Calculated properties

ordered Mg₀.₆₂₅Zn₀.₃₇₅O (Pm) by rigid-ion Morse (force field) → ΔH_mix relative to ZnO (R3m) and MgO (R3m) -0.359 meV/atom
Mg3Zn5O8 (Pm) by rigid-ion Morse (force field) → ΔH_mix relative to ZnO (R3m) and MgO (R3m) -0.348 meV/atom
ordered Mg₀.₇₅Zn₀.₂₅O (Pm) by LDA (remark: doubtful: it includes the strain energy of another functional's geometry) → ΔH_mix relative to ZnO (R3m) and MgO (R3m) -6.381 meV/atom